DFT results

With r2SCAN+SOC, we obtain for neutral interstitial copper (Cu(i)) in CuRh2Sr3 (R-3c) (relative to the pure elements, supercell of 24 atoms) (remark: doubtful: it includes the strain energy of another functional's geometry) a defect formation energy of 0.6 eV.
Calculations on neutral antisite indium on the lanthanum sublattice (In(La)) (18-fold site) in Au8In3La3 (C2/m) (relative to the pure elements, supercell of 28 atoms) with r2SCAN+SOC (remark: doubtful: it includes the strain energy of another functional's geometry) yield a defect formation energy of 2.8 eV.
Calculations on neutral antisite lanthanum on the ruthenium sublattice (La(Ru)) in La2RuZn3 (R-3m) (relative to the pure elements, supercell of 24 atoms) with PET-OMAD-S (machine-learned potential) yield a defect formation energy of 0.9 eV.
Calculations on a neutral Au vacancy (next to 5 Au, 1 Ca and 4 Pt) in CaPt4Au8 (C2/m) (26-atom cell, from the pure elements) with r²SCAN yield a defect formation energy of 0.6 eV.
Calculations on neutral antisite tantalum on the tin sublattice (Ta(Sn)) in SnTa2V3 (P6_3/mmc) (relative to the pure elements, supercell of 36 atoms) with BEEF-vdW (remark: doubtful: it includes the strain energy of another functional's geometry) yield a defect formation energy of -0.6 eV.
Calculations on neutral antisite silver on the calcium sublattice (Ag(Ca)) in Ag2CaSr2 (P4/mbm) (relative to the pure elements, supercell of 30 atoms) with HSE06 (remark: doubtful: it includes the strain energy of another functional's geometry) yield a defect formation energy of 0.1 eV.
Calculations on a neutral Ta vacancy (next to 5 As, 3 P and 3 Ta) in Ta3MoAs4P4 (Cm) (36-atom cell, from the pure elements) with SCAN+rVV10 (remark: doubtful: it includes the strain energy of another functional's geometry) yield a defect formation energy of 4.7 eV.
Calculations on neutral antisite titanium on the niobium sublattice (Ti(Nb)) in NbTiZn4 (F-43m) (relative to the pure elements, supercell of 24 atoms) with LDA (remark: doubtful: it includes the strain energy of another functional's geometry) yield a defect formation energy of -0.2 eV.
Calculations on a neutral silicon vacancy defect (Vac(Si)) (3-fold site) in Sc3Si5 (P1) (32-atom supercell, Si-rich conditions) with r²SCAN yield a defect formation energy of 1.3 eV.
With LDA, we obtain for a neutral silver vacancy defect (Vac(Ag)) (site 1 of 2) in Ag2CdS4Sn (Pm) (relative to the pure elements, supercell of 32 atoms) a defect formation energy of 0.8 eV.
Calculations on neutral antisite scandium on the yttrium sublattice (Sc(Y)) (site 2 of 2) in InN6Sc2Y3 (P2/m) (relative to the pure elements, supercell of 24 atoms) with PBEsol yield a defect formation energy of -0.4 eV.
Calculations on a neutral C vacancy (next to 3 Ti and 3 W) in Ti2WTa2C5 (R3m) (40-atom cell, from the pure elements) with PET-MAD-S 1.6 (machine-learned potential) yield a defect formation energy of 0.1 eV.
With PBEsol, we obtain for a neutral aluminum vacancy defect (Vac(Al)) in AlFeSi (I4mm) (relative to the pure elements, supercell of 27 atoms) a defect formation energy of 0.5 eV.
Calculations on neutral antisite tungsten on the tantalum sublattice (W(Ta)) (next to 7 Ta and 1 W) in Ta5W2 (R-3m) (28-atom supercell, W-rich conditions) with PET-OMAD-S (machine-learned potential) yield a defect formation energy of -0.3 eV.
Calculations on neutral antisite gallium on the indium sublattice (Ga(In)) (site 5 of 5) in As3GaIn5P3 (Pm) (relative to the pure elements, supercell of 24 atoms) with TM (remark: doubtful: it includes the strain energy of another functional's geometry) yield a defect formation energy of 0.0 eV.
With PET-MAD-S 1.6 (machine-learned potential), we obtain for a neutral rubidium vacancy defect (Vac(Rb)) (14-fold site) in As2Rb3 (C2/c) (30-atom supercell, As-rich conditions) a defect formation energy of 0.2 eV.